Computed values

PBEsol run on Ni2AuSn4 (R-3m) (remark: not checked against measurements) finished: electron-phonon coupling constant λ = 0.302, transport electron-phonon coupling constant λ_tr (along a) = 0.305, transport electron-phonon coupling constant λ_tr (along c) = 0.310, logarithmic average phonon energy ω_log = 12.1 meV
RPBE run on germanium (Fd3̄m), ordered alloy with Ga substituting for 1 of 16 Ge atoms, charge-neutral Ge₁₅Ga cell with F4̄3m symmetry, sheared on the (111) plane in the [112̄] direction, remaining stresses relaxed to zero finished: true shear stress (at 1.4% shear strain) = 0.39 GPa, true shear stress (at 3.5% shear strain) = 0.99 GPa, true shear stress (at 7% shear strain) = 1.92 GPa, true shear stress (at 10.5% shear strain) = 2.80 GPa, true shear stress (at 14% shear strain) = 3.57 GPa, true shear stress (at 17.5% shear strain) = 4.17 GPa
r2SCAN+rVV10 run on amorphous HfO2 with 6.7 F per nm², surface Hf atom (bonded to 5 O and F, and to F of the adsorbate; 3.2 Å below the adsorbate-free surface's top heavy atom) beside reacted F2 (split into 2 × F (on Hf)), coverage 0.84 per nm² (remark: one small patch, and a learned potential made the glass; the surface is metastable, as it has a lower form; other products may be lower) finished: shortest bond length Hf-O = 2.09 Å, longest bond length Hf-O = 2.46 Å, bond length Hf-F = 2.14 Å, bond length Hf-F (to the adsorbate) = 1.92 Å
optB88-vdW//rev-vdW-DF2 run on reaction Al(N(CH3)2)2(Cp)* → Al(N(CH3)2)(Cp)* + N(CH3)2* on Al/Cu-terminated θ-CuAl2(101) (remark: this method puts whole depositions too far uphill; the surface itself rearranges) finished: reaction energy (each species adsorbed separately) = -0.21 eV
G0W0@ωB97X-D3(BJ)//ωB97X-D3(BJ) run on gaseous SeEt2, name: diethylselenium finished: binding energy of occupied level 7 (counted from the highest, with levels of like energy grouped) = 14.6 eV, binding energy of occupied level 8 (counted from the highest, with levels of like energy grouped) = 15.6 eV, binding energy of occupied level 9 (counted from the highest, with levels of like energy grouped) = 16.1 eV, binding energy of occupied level 10 (counted from the highest, with levels of like energy grouped) = 18.8 eV
harmonic transition-state theory on r2SCAN+rVV10//rev-vdW-DF2 run on F loss from SiFI₂* to give SiI₂* and F* on the Si-terminated (210) facet of HfSi (axis convention b < c < a) (remark: the same calculation in rev-vdW-DF2 missed its lab check on barriers) finished: log10 of the forward rate constant in s⁻¹ (200 °C) = 4.6, log10 of the forward rate constant in s⁻¹ (300 °C) = 6.0, log10 of the forward rate constant in s⁻¹ (400 °C) = 7.0, log10 of the backward rate constant in s⁻¹ (300 °C, per site at unit coverages) = 4.3
r2SCAN+rVV10 run on polar Pca2₁ phase of Hf₀.₅Zr₀.₅O₂ with 9.38 cat.% Al and 9.38 cat.% V, relaxed lattice parameters and positions (zero stress), one Hf₁₃Zr₁₃Al₃V₃O₆₄ SQS, no configurational averaging (remark: not checked against measurements) finished: mean optical permittivity = 5.07
r2SCAN+rVV10//rev-vdW-DF2 run on NH₂NH* on hfac-precovered Rh(111) (1.3 hfac/nm²), 1.57 nm² cell, hfac: hexafluoroacetylacetonate (remark: the same calculation in rev-vdW-DF2 missed its lab check on clean surfaces; the slab's lower magnetic state isn't used; the clean surface's cell may differ in width) finished: change in adsorption energy from the clean surface (positive if weaker) = -0.31 eV
r²SCAN run on trimolybdenum silicide (Pm3̄n), Pᵢ center, a further low-energy site, P surrounded by 1 Si and 5 Mo, offset 1.42 Å from the closest undisplaced Si position finished: Bader charge of P = -1.30 e, Bader volume of P = 14.2 Å³
PBEsol run on clean GaN(101̄0), band of the torsion of CH3 bonded to N (mixed with the skeletal bend at Ga bonded to four N; motion of the slab's own bonds; one mode per cell) at the reacting site after the step SiMe3(NMe2) → SiMe3* + NMe2*, 1.0 nm² surface cell (remark: the product may have lower forms; less sure, as it couples to atoms that were held) finished: harmonic wavenumber = 289 cm-1
rev-vdW-DF2 run on H₂O adsorbate on Ru(101̄5) with a preadsorbed chd density of 1.2 nm⁻², 1.69 nm² cell, chd: 1,3-cyclohexadiene finished: shortest bond from adsorbate O to surface Ru = 2.29 Å, O-H bond length within the adsorbate = 0.99 Å
r2SCAN+rVV10 run on bare Au(111), N atom (in C2H6N; bonded to 2 C, and to 2 Au of the surface) of the adsorbed product of the step SiMe3(NMe2) → SiMe3* + NMe2*, coverage 0.86 per nm² (remark: the real surface's full reconstruction is left out; the product may have lower forms) finished: bond length N-C = 1.46 Å, shortest bond length N-Au (to the surface) = 2.22 Å, longest bond length N-Au (to the surface) = 2.27 Å, height above the adsorbate-free surface's top heavy atom = 1.8 Å